Calculated properties

r2SCAN predicts that Sn at the coincidence interface of Ir(111) with cubic (3C) SiC(111) terminated by Si (one solute atom per 0.77 nm², matched at 4:3 surface cells, rotated by 30°, SiC strained by 1.9% and 1.9%) (remark: not checked against measurements; an idealized interface, with no sites tried inside the SiC; the conductor would break within itself first) has a solute free-surface segregation energy, Ir fracture surface vs bulk Ir substitutional site (negative if favourable) of -2.03 eV. r2SCAN gives O at an interstitial site in amorphous In-Zn oxide (In:Zn = 1:2 at. ratio) (at a site where it rests at charge 0 as a peroxide ion, with O bonded to Zn at 1.97 Å, Zn at 2.08 Å, and O bonded to In at 2.13 Å, In at 2.23 Å, Zn at 2.42 Å) (remark: a learned potential made the glass; not checked against measurements, and a related check on crystals missed; one site in one model; includes a lasting rearrangement of the glass) a (0/-2) transition level above the valence band of 0.53 eV. r2SCAN predicts that a Ga atom (bonded to 5 O; 3.13 Å from the defect) at an O vacancy holding one H (charge +1; as H on metal; the missing O was bonded to 3 Ga; nearest metals Ga at 1.9 Å, Ga at 2.0 Å, Ga at 2.3 Å, Ga at 3.4 Å and Ga at 3.4 Å) in amorphous Ga-Zn mixed oxide with a molar Ga-to-Zn ratio of 5:1 (remark: not checked against measurements; a learned potential made the glass; without the cell's charged background, about 0.2 eV higher per unit of positive charge; with the core hole its sign may differ) has an initial-state ΔBE(Ga 1s) vs. the Ga mean in the defect-free film of 0.16 eV and an initial-state Ga 1s core-level shift (CLS) from the same atom's binding energy in the pristine structure of 0.07 eV. r2SCAN predicts that an O atom (bonded to 1 In, 1 Ga and 2 Zn; 3.61 Å from the defect) at interstitial H (charge +1; as a hydroxyl; nearest metals Zn at 2.4 Å, Zn at 2.5 Å, In at 2.6 Å, Ga at 2.6 Å and Ga at 2.8 Å) in amorphous In-Ga-Zn oxide (In:Ga:Zn = 4:1:1) (remark: not checked against measurements; a learned potential made the glass; without the cell's charged background, about 0.2 eV higher per unit of positive charge; with the core hole its sign may differ) has an initial-state ΔBE(O 1s) vs. the O mean in the defect-free film of 0.39 eV and an initial-state O 1s core-level shift (CLS) from the same atom's binding energy in the pristine structure of 0.12 eV. HSE06 predicts that a complex of a calcium-for-aluminum substitution and a nitrogen monovacancy in w-AlN (in its lowest form at each charge) (remark: not checked against measurements) has a hydrostatic strain-induced shift in formation energy for charge state q = +2 at ΔV/V = -1.5%, with E$_{F}$ at the valence band maximum of 256 meV, a hydrostatic strain-induced shift in formation energy for charge state q = +2 at ΔV/V = +1.5%, with E$_{F}$ at the valence band maximum of -262 meV, a change in defect formation energy at -2% biaxial strain in the (001) plane for charge state +2, with the Fermi level at the VBM of 258 meV, a change in defect formation energy at +2% biaxial strain in the (001) plane for charge state +2, with the Fermi level at the VBM of -347 meV, a formation energy at -1% strain under [100] uniaxial stress relative to the unstrained crystal, charge state +2, energetically most favourable orientation, Fermi level at the valence band maximum of 37 meV and a formation energy at +1% strain under [100] uniaxial stress relative to the unstrained crystal, charge state +2, energetically most favourable orientation, Fermi level at the valence band maximum of -59 meV. HSE06 ΔSCF predicts that an O atom (bonded to 3 Hf at 2.03 to 2.07 Å; 2.4 Å from the defect's centre; 1.9 Å into the amorphous HfO2 from the interface) at an O vacancy (charge 0; 1.8 Å into the amorphous HfO2 from the interface) in a stack of all-amorphous HfO$_{2}$-on-InGaZnO$_{4}$ stack (remark: atoms' shifts narrowly missed their lab check; one small model of the interface; this charge may be bound only by the small cell) has an O 1s chemical shift from the average binding energy in the bulk-like region of the amorphous HfO$_{2}$ in the absence of the defect of 0.11 eV. r2SCAN ΔSCF on r2SCAN+rVV10 geometries gives a C atom (bonded to O and 2 C; one of 2 alike) of intact adsorbed acetylacetone (enol) on bare α-Al2O3(1-102) (coverage 0.82 per nm²) (remark: not checked against measurements; at best metastable, as a reacted form is lower; less sure, as electrons probably drifted into a level that the hole pulls down) a core-level C 1s binding-energy shift relative to C bonded to O and 2 C in gaseous Hacac, C-O 1.25 Å, C-C 1.43 to 1.50 Å of 0.36 eV and a final-state (screening) part of the C 1s shift (relative to C bonded to O and 2 C in gaseous Hacac, C-O 1.25 Å, C-C 1.43 to 1.50 Å) of -1.45 eV. r2SCAN with HSE06 band edges gives a rhenium-for-yttrium substitution in Al$_{3}$N$_{4}$Y (space group Cm, no. 8) (an ordered alloy) (remark: spin-orbit coupling matters here, and is left out; less sure for a partly filled d or f shell; a charge may not be stable; an unsure finite-size correction; the carriers may be the host's own; the host's gap may be too narrow) a (+4/+3) transition level above the valence band of 0.28 eV and a (+4/+3) transition level below the conduction band of 3.43 eV. DD-RSH-CAM predicts that a potassium interstitial defect in ordered In$_{0.5}$Al$_{0.5}$P (space group P-4m2, no. 115) (remark: this charge state isn't settled) has a nearest-neighbor K-P distance (charge state -1) of 2.84 angstrom. PW6B95-D3(BJ)//ωB97X-D3(BJ) predicts that the gas-phase silylation NbCl5 + Si2Cl6 → Nb(SiCl3)Cl4 + SiCl4 (remark: not checked against measurements) has an enthalpy of the singlet transition state relative to the separated reactants at 298 K of 145.1 kJ/mol. rev-vdW-DF2 predicts that the reaction N2H4* → 2 NH2* on Ru(0001) precovered with 2.9 tmm per nm² (1.02 nm² cell, tmm: trimethylenemethane) (remark: this method missed its lab check on clean surfaces' barriers; any barrier to entering the layer is left out) has a transition-state level on the energy profile, with the gas-phase reactant as zero of -0.30 eV. optB86b-vdW on r2SCAN geometries predicts that Ir migration by the vacancy mechanism in W2C (space group P-31m) (on W's site, paired with a vacancy of W) (remark: not checked against measurements) has an impurity–vacancy binding energy (positive if attractive) of 0.42 eV. PBEsol predicts that a complex of a molybdenum-for-tungsten substitution and a hydrogen interstitial defect in 2H-S$_{2}$W (space group P6$_{3}$/mmc, no. 194) (2H polytype, at the measured lattice, charge +1, Cs symmetry) has a mean separation of the defect's hydrogen atom from 3 neighbouring tungsten atoms of 1.852 angstrom. rev-vdW-DF2 predicts that PtF$_{6}$* + Al* → PtF$_{5}$* + AlF* on Pt(111) (remark: this method puts whole depositions too far uphill) has a ΔE$_{rxn}$ (species adsorbed separately) of -3.09 eV. DD-RSH-CAM predicts that a barium-for-silicon substitution in beta-N$_{4}$Si$_{3}$ has a nearest-neighbor Ba-N distance (charge state +1) of 2.43 angstrom, a Ba dopant offset from the lattice site at q = +1 of 2.38 angstrom, a nearest-neighbor Ba-N distance (charge state 0) of 2.43 angstrom and a Ba dopant offset from the lattice site at q = 0 of 2.33 angstrom. r2SCAN+rVV10 predicts that the ligand transfer F* + AlCl(CH3)2 → Cl* + AlF(CH3)2, which hands Cl to a top Hf atom (originally bonded to 5 F and 3 O) on fluorinated m-HfO$_{2}$(-111) with 18.3 F/nm² (1.31 nm² cell) (remark: not checked against measurements; the ligand ends on another atom; the starting site has a lower form; the surface is metastable, as it has a lower form) has an energy of the separated products relative to the most strongly bound state found of 1.85 eV. r2SCAN gives ZrO$_{2}$ (polar orthorhombic Pca2₁) doped with La on 6.25% of the cation sublattice and charge-balanced by vacancies on 1.56% of O sites ((111) film at 0% biaxial strain, one quasi-random Zr30La2O63 cell, uniform polarization reversal through the tetragonal structure) (remark: not checked against measurements) a ferroelectric switching barrier of 50.2 meV per formula unit, a total energy change on polarization reversal with the dopant configuration frozen of 39.1 meV per formula unit and a P$_{sp}$ (half the switching charge along c) of 44.0 μC/cm². r2SCAN on HSE06 geometries gives a complex of a carbon-on-silicon antisite defect and a carbon self-interstitial in 4H-CSi (space group P6$_{3}$mc, no. 186) (4H polytype, charge -1, spin 1/2, on the quasi-cubic site of Si, about Cs symmetry, nucleus: C with 3 C at 1.43 to 1.54 Å, part of the defect and with the most spin) (remark: in a test radical the isotropic part was over 25% off the all-electron value) a ¹³C isotropic hyperfine parameter a$_{iso}$ of 141 MHz and a ¹³C anisotropic hyperfine parameter b (A∥ = a + 2b) of 63.8 MHz. r2SCAN gives cleavage through a sheet of Re on Mo sites in the (100) plane of Mo (space group Im-3m) (2.52 Re per nm² or 1 per 4 primitive cells of the plane, neutral cell, cut between atomic planes 1.58 Å apart, with Re on the relaxed surface after cleaving) (remark: r2SCAN probably overstates the clean faces' magnetism) an E$_{vac}$ − E$_{F}$ (of the face with Re) of 4.2 eV. BEEF-vdW on rev-vdW-DF2 geometries predicts that an ordered monolayer of the phosphonic acid C11H26NO3P (R-PO(OH)2 → RPO3H* + H*, R = 11-aminoundecyl, H* on a surface anion) on bare m-ZrO$_{2}$(-111) surface (remark: this kind of calculation missed its lab check; at one density or more, a proton has passed between the heads, so the equation gives their average form; at one density or more, protons moved, so the layer isn't quite the equation's product) has a packing density with the lower energy per molecule (2.25 vs. 4.51) of 2.25 molecules/nm². PBEsol at r2SCAN's lattice gives Be on In's site next to N on P's site in zinc-blende InP (space group F-43m) (charge +2, Cs symmetry) a d(Be–N) at the defect (64-atom host supercell, 1 k-point) of 1.535 angstrom. r2SCAN gives cubic BN (F-43m) with Ge on 3.12% of the N sites (2.7×10²¹ cm⁻³) (periodic array of neutral dopants, at the undoped r2SCAN lattice, site symmetry 3m, no spin-orbit coupling) (remark: not checked against measurements; another form is close in energy, and other methods may prefer it) a computed mean energy of the second-lowest minority-spin impurity band in the gap above the valence band edge of 2.99 eV, a computed bottom of the second-lowest minority-spin impurity band in the gap above the valence band edge of 2.70 eV, a computed top of the second-lowest in-gap impurity band (minority spin) vs. VBM of 3.27 eV, an electron occupancy of the next-to-lowest minority-spin impurity band in the gap of 0.0 %, a Ge character of the second-lowest minority-spin in-gap impurity band of 36 % and a contribution of the neighbors of Ge to the second-lowest minority-spin impurity band in the gap of 28 %. LAK on r2SCAN geometries predicts that an O atom (bonded to 3 Ga at 1.84 to 1.91 Å) in amorphous In-Ga mixed oxide with a molar In-to-Ga ratio of 1:2 (defect-free, quenched sample 5) (remark: such values missed their lab check; a learned potential made the glass) has a ¹⁷O quadrupolar coupling constant C_Q of 5.78 MHz. BEEF-vdW on rev-vdW-DF2 geometries gives an ordered monolayer of the carboxylic acid C7H6O2 (R-COOH → RCOO* + ½ H2, R = phenyl) on pristine Ir(111) (3.93 molecules per nm², 2 per cell) (remark: this kind of calculation missed its lab check; such changes were mostly too negative) a work-function modification Δϕ due to the coating of -1.97 eV. r2SCAN+rVV10 gives the etch step PF3(g) → F (on 1 Ga) + PF2 (on 1 As) (PF3 breaking its P-F bond) on bare GaAs(110) (1.35 nm² cell) (remark: so low a frequency is only rough) a lower bound on the imaginary frequency of the transition state of 48 cm^-1. HISS gives O_i near the a-HfO$_{2}$/a-InGa$_{3}$Zn$_{2}$O$_{8}$ interface (0.7 Å into the amorphous HfO2 from interface 1, bonded to 1 O at charge +2, bonded to 2 Hf + 2 Zn at charge -2) (remark: one site in one model; shallow levels aren't counted; includes a wider rearrangement of the stack) a preferred charge state for a Fermi level at the valence band top of amorphous InGa$_{3}$Zn$_{2}$O$_{8}$ of 2 e and a charge state of lowest formation energy at the conduction band minimum of amorphous InGa$_{3}$Zn$_{2}$O$_{8}$ of -2 e. LAK on r2SCAN geometries gives a Zn atom (bonded to 4 O at 1.89 to 2.01 Å) in amorphous In-Ga-Zn oxide (In:Ga:Zn = 1:3:6) (defect-free, quenched sample 7) (remark: such values missed their lab check; a learned potential made the glass) a ⁶⁷Zn NQCC (C_Q) of 18.5 MHz. PBEsol predicts that Re_2 on single-layer MoTe$_{2}$ (unreacted with the surface) (remark: the same calculation in r2SCAN+rVV10 missed its lab check; rests on an intact structure that is metastable against reacting with the surface) has an energy change on going from the flat-lying to the heaped or upright form of -0.58 eV. binary-encounter-Bethe (BEB) theory on G0W0 levels//ωB97X-D3(BJ) gives gaseous NiBr2 (name: nickel dibromide) (remark: not checked against measurements) a total ionization cross section at an incident electron energy of 100 eV of 10.8 Å², a total ionization cross section at an incident electron energy of 200 eV of 8.73 Å², a total ionization cross section at an incident electron energy of 500 eV of 5.36 Å² and a total ionization cross section at an incident electron energy of 1000 eV of 3.34 Å². r2SCAN+rVV10 gives wurtzite-type AlN with strontium substituted on 8.33% and tin on 8.33% of the cation sites (stress-free, one quasi-random Al40Sr4Sn4N48 cell, lowest unconstrained path found for polarization reversal in 48 formula units) (remark: not checked against measurements) a ferroelectric switching barrier of 70.2 meV per formula unit. r2SCAN gives a Ga atom (bonded to 4 O; 3.73 Å from the defect) at an O vacancy holding one H (charge +1; as H on metal; the missing O was bonded to 1 Ga and 2 Zn; nearest metals Ga at 1.8 Å, Zn at 1.9 Å, Zn at 2.6 Å, Zn at 3.4 Å and Ga at 3.4 Å) in amorphous Ga-Zn mixed oxide with a molar Ga-to-Zn ratio of 1:2 (remark: not checked against measurements; a learned potential made the glass; without the cell's charged background, about 0.2 eV higher per unit of positive charge; with the core hole its sign may differ) an initial-state ΔBE(Ga 1s) vs. the Ga mean in the defect-free film of 0.08 eV and an initial-state Ga 1s core-level shift (CLS) from the same atom's binding energy in the pristine structure of 0.09 eV. r2SCAN gives a Zn atom (neighbours O at 1.91, 1.92 and 2.02 Å; H at 1.74 Å; nearest metal In at 3.12 Å; 1.74 Å from the defect) at an O vacancy with one H 3.8 Å away (charge -1; as H on metal; the missing O was bonded to 3 In and 1 Zn; the metals nearest to the vacant site are Zn at 1.8 Å, In at 1.8 Å, In at 2.2 Å, Zn at 2.9 Å and In at 3.2 Å) in amorphous In-Zn oxide (In:Zn = 2:1) (remark: such values missed their lab check; a learned potential made the glass; it may ionize in a larger cell; metals trap two of the electrons, and in HSE06 such forms are almost never as stable as charge +1) a ⁶⁷Zn NQCC (C_Q) of -19.9 MHz and a quadrupole asymmetry parameter η of 0.70.